{"compound": "the reaction OSiO* → SiO* + O* on Co/Si-terminated CoSi(100)", "method": "rev-vdW-DF2", "d(Si–O) at the transition state for the bond being cleaved [angstrom]": 3.25, "magnitude of the imaginary frequency at the transition state in the rigid-slab approximation [cm⁻¹]": 96, "net charge on the adsorbate at the saddle point (Bader partitioning) [e]": -1.86, "zero-point energy contribution to the forward activation barrier [eV]": -0.03}
{"compound": "O atom transfer from adsorbed OSiO to the Si-terminated NbSi2(10-12) surface, leaving SiO*", "method": "rev-vdW-DF2", "remark": "the surface itself rearranges; the barrier may be too low, as DFT didn't follow the whole path", "d(Si–O) at the transition state for the bond being cleaved [angstrom]": 2.45, "magnitude of the imaginary frequency at the transition state in the rigid-slab approximation [cm⁻¹]": 130, "net charge on the adsorbate at the saddle point (Bader partitioning) [e]": -2.17, "zero-point energy contribution to the forward activation barrier [eV]": -0.03}
{"compound": "dissociation of adsorbed OSiO into SiO* and O* on Si-terminated C54 TiSi2(111)", "method": "rev-vdW-DF2", "remark": "the surface itself rearranges", "d(Si–O) at the transition state for the bond being cleaved [angstrom]": 2.67, "magnitude of the imaginary frequency at the transition state in the rigid-slab approximation [cm⁻¹]": 119, "net charge on the adsorbate at the saddle point (Bader partitioning) [e]": -1.94, "zero-point energy contribution to the forward activation barrier [eV]": -0.01}
{"compound": "reaction Si(CH3)(OC(CH3)(CHC(CH3)(O)))* → acac* + SiCH3* on Cu(111)", "system": "acac: acetylacetonate", "method": "rev-vdW-DF2", "d(Si–O) at the transition state for the bond being cleaved [angstrom]": 2.70, "magnitude of the imaginary frequency at the transition state in the rigid-slab approximation [cm⁻¹]": 31, "net charge on the adsorbate at the saddle point (Bader partitioning) [e]": -0.23, "zero-point energy contribution to the forward activation barrier [eV]": -0.03}